We ran hybrid DFT (HSE06) on In$_2$HfS$_3$ (space group P2$_1$/m, no. 11) and found that its net magnetic moment is 0.00 μB/atom.
We ran hybrid DFT (HSE06) on Pr$_7$MoNi$_8$Bi$_8$ (space group F$\bar{4}$3m, no. 216) (remark: 4f moments left out) and found that its net magnetic moment is 0.12 μB/atom.
We ran DFT (r2SCAN) on Au$_2$Al$_2$Sn (space group P$\bar{3}$m1, no. 164) and found that its net magnetic moment is 0.00 μB/atom.
We ran r²SCAN+rVV10 on La2MgAl7 (space group P-4m2) and found that its net magnetic moment is 0.00 μB/atom.
When perovskite LaLuO$_3$ is calculated with DFT (r2SCAN), the net magnetic moment is 0.00 μB/atom.
When MgZr$_3$Os$_2$ (space group P4/mmm, no. 123) is calculated with r²SCAN+rVV10, the net magnetic moment is 0.00 μB/atom.
When Ni$_2$AlGe$_3$ (space group C222$_1$, no. 20) is calculated with DFT (r2SCAN), the net magnetic moment is 0.00 μB/atom.
We ran DFT (r2SCAN) on K$_2$UOS$_3$ (space group Immm, no. 71) and found that its net magnetic moment is 0.00 μB/atom.
When tetragonal Sr$_2$MgTeO$_6$ is calculated with r²SCAN+U+rVV10, the net magnetic moment is 0.00 μB/atom.
We ran DFT (r2SCAN) on WMo2NiB3 (space group Cmcm) and found that its net magnetic moment is 0.00 μB/atom.
We ran DFT (r2SCAN) on MoRhSi (space group Pnma, no. 62) (remark: the magnetic order is undecided) and found that its net magnetic moment is 0.00 μB/atom.
When RhPd$_2$ (space group P$\bar{3}$m1, no. 164) is calculated with DFT (r2SCAN), the net magnetic moment is 0.68 μB/atom.
When Zr$_3$GaO (space group Cmcm, no. 63) is calculated with r²SCAN+rVV10, the net magnetic moment is 0.00 μB/atom.
We ran DFT (r2SCAN) on CaNb$_2$O$_6$ (space group P2$_1$/c, no. 14) and found that its net magnetic moment is 0.00 μB/atom.
We ran r²SCAN+rVV10 on CoB (space group Pnma, no. 62) and found that its net magnetic moment is 0.00 μB/atom.
When RuAuSb$_6$ (space group C2/m, no. 12) is calculated with r²SCAN+rVV10, the net magnetic moment is 0.00 μB/atom.
When Ta$_5$Ni$_4$P$_4$ (space group I4/m, no. 87) is calculated with DFT (r2SCAN), the net magnetic moment is 0.00 μB/atom.
When La$_{11}$Y$_{12}$SbO$_{24}$(O$_2$)$_{12}$ (space group Cm, no. 8) is calculated with DFT (r2SCAN), the net magnetic moment is 0.00 μB/atom.
When maricite-type AgMnVO$_4$ is calculated with r²SCAN+U, the net magnetic moment is 0.00 μB/atom.
We ran DFT (r2SCAN) on YbO (space group Fm-3m) and found that its net magnetic moment is 0.00 μB/atom.
We ran hybrid DFT (HSE06) on CrUO$_4$ (space group Pbcn, no. 60) and found that its net magnetic moment is 0.67 μB/atom.
We ran DFT (r2SCAN) on Ni5SiS2 (space group I4/mmm) (remark: the magnetic order is undecided) and found that its net magnetic moment is 0.00 μB/atom.
We ran DFT (r2SCAN) on CrMn$_8$Ni$_9$Al$_{18}$ (space group C2/m, no. 12) and found that its net magnetic moment is 0.68 μB/atom.
We ran r²SCAN+rVV10 on AuGeAs (space group C2, no. 5) and found that its net magnetic moment is 0.00 μB/atom.
We ran hybrid DFT (HSE06) on Ba$_7$MgW$_8$N$_{24}$ (space group P1, no. 1) and found that its net magnetic moment is 0.00 μB/atom.
When Mg$_{15}$Hf$_{48}$GeN$_{16}$ (space group Fmm2, no. 42) is calculated with DFT (r2SCAN), the net magnetic moment is 0.00 μB/atom.
When Cd7Zn8SnTe12Se4 (space group P1) is calculated with HSEsol, the net magnetic moment is 0.00 μB/atom.
We ran DFT (r2SCAN) on Mn$_2$Pd$_4$InSb (space group R$\bar{3}$m, no. 166) and found that its net magnetic moment is 1.11 μB/atom.
We ran DFT (r2SCAN) on LaOs$_4$Ge$_6$ (space group I$\bar{4}$2m, no. 121) and found that its net magnetic moment is 0.00 μB/atom.
When SrSnO$_3$ (space group Cmcm, no. 63) is calculated with DFT (r2SCAN), the net magnetic moment is 0.00 μB/atom.
When ScPtSn (space group P$\bar{6}$2c, no. 190) is calculated with r²SCAN+rVV10, the net magnetic moment is 0.00 μB/atom.
When Zn3N4Se (space group Pmn21) is calculated with DFT (r2SCAN), the net magnetic moment is 0.00 μB/atom.